DFT results

Calculations on Sc₄AsS₃ in I4/mmm, #139 with r2SCAN+rVV10 yield an elongation ratio of the Wulff shape of 1, a flatness of the Wulff construction of 1.01, an area-weighted mean surface energy from the Wulff construction of 0.817 J m-2, a 5 nm particle formation energy of -1.890 eV atom⁻¹ and a Wulff shape sphericity Ψ of 0.81.
Calculations on U₆Ni₃Cu₃Sb₈ in C2, #5 with DFT-r2SCAN yield an elongation ratio of the Wulff shape of 1.1, a flatness of the Wulff construction of 1, an area-weighted mean surface energy from the Wulff construction of 1.159 J m-2, a 5 nm particle formation energy of -0.377 eV atom⁻¹ and a Wulff shape sphericity Ψ of 0.96.
Calculations on Y2B3C2 in Cmmm with DFT-r2SCAN yield an elongation ratio of the Wulff shape of 1.5, a flatness of the Wulff construction of 1.137, a Wulff area ratio A_{hkl}/A_total for the dominant form of 68 %, an area-weighted mean surface energy from the Wulff construction of 1.47 J m-2, a 5 nm particle formation energy of -0.452 eV atom⁻¹ and a Wulff shape sphericity Ψ of 0.86.
Calculations on GdNiGe₃ in Cmmm, #65 with DFT-r2SCAN yield an elongation ratio of the Wulff shape of 1.32, a flatness of the Wulff construction of 1.04, an area-weighted mean surface energy from the Wulff construction of 1.178 J m-2, a 5 nm particle formation energy of -0.422 eV atom⁻¹ and a Wulff shape sphericity Ψ of 0.92.
With DFT-r2SCAN, we obtain for CaTi₂O₄ in Cmcm, #63 an elongation ratio of the Wulff shape of 1.28, a flatness of the Wulff construction of 1.008, an area-weighted mean surface energy from the Wulff construction of 1.20 J m-2 and a 5 nm particle formation energy of -3.125 eV atom⁻¹.
Calculations on TiIrGe in Pnma, #62 with DFT-r2SCAN yield an elongation ratio of the Wulff shape of 1.03, a flatness of the Wulff construction of 1.1, a Wulff area ratio A_{hkl}/A_total for the dominant form of 38.8 %, an area-weighted mean surface energy from the Wulff construction of 1.71 J m-2, a 5 nm particle formation energy of -0.569 eV atom⁻¹ and a Wulff shape sphericity Ψ of 0.94.
With DFT-r2SCAN, we obtain for Hf4TaRu5 in P4/mmm an elongation ratio of the Wulff shape of 1.02, a flatness of the Wulff construction of 1, a Wulff area ratio A_{hkl}/A_total for the dominant form of 39 %, an area-weighted mean surface energy from the Wulff construction of 2.45 J m-2, a 5 nm particle formation energy of -0.436 eV atom⁻¹ and a Wulff shape sphericity Ψ of 0.94.
With DFT-r2SCAN, we obtain for C15 ZrZn₂ in Fd3̄m, #227 an elongation ratio of the Wulff shape of 1, a flatness of the Wulff construction of 1, a Wulff area ratio A_{hkl}/A_total for the dominant form of 51 %, an area-weighted mean surface energy from the Wulff construction of 1.711 J m-2, a 5 nm particle formation energy of -0.157 eV atom⁻¹ and a Wulff shape sphericity Ψ of 0.98.
Calculations on Ac₂MnO₅ in Pnma, #62 with r2SCAN+rVV10 yield an elongation ratio of the Wulff shape of 1.25, a flatness of the Wulff construction of 1.23, a Wulff area ratio A_{hkl}/A_total for the dominant form of 27 %, an area-weighted mean surface energy from the Wulff construction of 1.306 J m-2, a 5 nm particle formation energy of -3.066 eV atom⁻¹ and a Wulff shape sphericity Ψ of 0.93.
With DFT-r2SCAN, we obtain for Ba₂CaCu₂HgO₆ (Hg1212) an elongation ratio of the Wulff shape of 1.1, a flatness of the Wulff construction of 1, an area-weighted mean surface energy from the Wulff construction of 0.864 J m-2 and a 5 nm particle formation energy of -1.779 eV atom⁻¹.
With DFT-r2SCAN, we obtain for TaFePd6 in P4/mmm an elongation ratio of the Wulff shape of 1.02, a flatness of the Wulff construction of 1, an area-weighted mean surface energy from the Wulff construction of 1.91 J m-2, a 5 nm particle formation energy of -0.124 eV atom⁻¹ and a Wulff shape sphericity Ψ of 0.95.
Calculations on LaRhO₃ in Pnma, #62 with DFT-r2SCAN yield an elongation ratio of the Wulff shape of 1.01, a flatness of the Wulff construction of 1.017, an area-weighted mean surface energy from the Wulff construction of 1.54 J m-2 and a 5 nm particle formation energy of -2.235 eV atom⁻¹.
Calculations on K₂SiSe₃ in P1̄, #2 with r2SCAN+rVV10 yield an elongation ratio of the Wulff shape of 1.15, a flatness of the Wulff construction of 1.29, a Wulff area ratio A_{hkl}/A_total for the dominant form of 21 %, an area-weighted mean surface energy from the Wulff construction of 0.25 J m-2, a 5 nm particle formation energy of -1.066 eV atom⁻¹ and a Wulff shape sphericity Ψ of 0.898.
Calculations on Zr₆Ni₂₃ in Fm3̄m, #225 with r2SCAN+rVV10 yield an elongation ratio of the Wulff shape of 1, a flatness of the Wulff construction of 1, an area-weighted mean surface energy from the Wulff construction of 2.642 J m-2, a 5 nm particle formation energy of -0.080 eV atom⁻¹ and a Wulff shape sphericity Ψ of 0.97.
With r2SCAN+D4, we obtain for Sb₂AsSe₂ in C2/m, #12 an elongation ratio of the Wulff shape of 1.06, a flatness of the Wulff construction of 1.82, a Wulff area ratio A_{hkl}/A_total for the dominant form of 41 %, an area-weighted mean surface energy from the Wulff construction of 0.37 J m-2, a 5 nm particle formation energy of -0.111 eV atom⁻¹ and a Wulff shape sphericity Ψ of 0.87.
Calculations on IrTe₂ in C2/m, #12 with r2SCAN+rVV10 yield an elongation ratio of the Wulff shape of 1.26, a flatness of the Wulff construction of 1.167, a Wulff area ratio A_{hkl}/A_total for the dominant form of 29 %, an area-weighted mean surface energy from the Wulff construction of 0.86 J m-2, a 5 nm particle formation energy of -0.170 eV atom⁻¹ and a Wulff shape sphericity Ψ of 0.91.
Calculations on cubic perovskite SrCrO₃ with DFT-r2SCAN yield an elongation ratio of the Wulff shape of 1, a flatness of the Wulff construction of 1, a Wulff area ratio A_{hkl}/A_total for the dominant form of 100 %, an area-weighted mean surface energy from the Wulff construction of 0.756 J m-2, a 5 nm particle formation energy of -2.611 eV atom⁻¹ and a Wulff shape sphericity Ψ of 0.95.
With r2SCAN+rVV10, we obtain for hashemite (BaCrO₄) an elongation ratio of the Wulff shape of 1.02, a flatness of the Wulff construction of 1.05, a Wulff area ratio A_{hkl}/A_total for the dominant form of 36 %, an area-weighted mean surface energy from the Wulff construction of 0.54 J m-2, a 5 nm particle formation energy of -2.569 eV atom⁻¹ and a Wulff shape sphericity Ψ of 0.911.
Calculations on Zr₃O₂ in R3̄c, #167 with r2SCAN+rVV10 yield an elongation ratio of the Wulff shape of 1.05, a flatness of the Wulff construction of 1, an area-weighted mean surface energy from the Wulff construction of 1.97 J m-2, a 5 nm particle formation energy of -2.128 eV atom⁻¹ and a Wulff shape sphericity Ψ of 0.95.
Calculations on NdIrBr in R-3m with rev-vdW-DF2 yield an elongation ratio of the Wulff shape of 1, a flatness of the Wulff construction of 10.12, a Wulff area ratio A_{hkl}/A_total for the dominant form of 84 %, an area-weighted mean surface energy from the Wulff construction of 0.25 J m-2 and a Wulff shape sphericity Ψ of 0.44.
With DFT-r2SCAN, we obtain for TiS2 in P-3m1 an elongation ratio of the Wulff shape of 1 and a Wulff area ratio A_{hkl}/A_total for the dominant form of 82 %.
With r2SCAN+rVV10, we obtain for CuZn₂GaTe₄ in I4̄2m, #121 an elongation ratio of the Wulff shape of 1.03, a flatness of the Wulff construction of 1, a Wulff area ratio A_{hkl}/A_total for the dominant form of 60 %, an area-weighted mean surface energy from the Wulff construction of 0.49 J m-2, a 5 nm particle formation energy of -0.313 eV atom⁻¹ and a Wulff shape sphericity Ψ of 0.913.
With DFT-r2SCAN, we obtain for AlTaO4 in Pbcn an elongation ratio of the Wulff shape of 1.07, a flatness of the Wulff construction of 1.02, a Wulff area ratio A_{hkl}/A_total for the dominant form of 28 %, an area-weighted mean surface energy from the Wulff construction of 1.448 J m-2, a 5 nm particle formation energy of -3.103 eV atom⁻¹ and a Wulff shape sphericity Ψ of 0.93.
With r2SCAN+rVV10, we obtain for spinel Lu₂MgS₄ (remark: with most of the surface rearranged) an elongation ratio of the Wulff shape of 1, a flatness of the Wulff construction of 1, an area-weighted mean surface energy from the Wulff construction of 0.847 J m-2, a 5 nm particle formation energy of -1.995 eV atom⁻¹ and a Wulff shape sphericity Ψ of 0.90.